Calculated properties

Al7As2P4Sb [P1]
functional: AM05
remark: doubtful: it includes the strain energy of another functional's geometry
ΔE_mix vs. R3 Al7P4Sb3 and R3 Al7P4As3: 4.526 meV/atom